We ran PBE0-D3(BJ)//ωB97X-D3(BJ) on the gas-phase dissociative ionization e⁻ + HfCp2(NH2)2 → HfCp(NH2)2 + Cp⁺ + 2 e⁻ (remark: not checked against measurements) and found that its thermochemical threshold energy at 0 K is 12.08 eV.

We ran RPBE on r2SCAN+rVV10 geometries on K single atom on a free-standing 1H-WS2 monolayer with a single O-for-S substitution in the top S layer (remark: not checked against measurements) and found that its barrier to pass through the sheet from where it lands (from above) is 11.37 eV and its barrier to pass through the sheet from where it lands (from below) is 11.00 eV.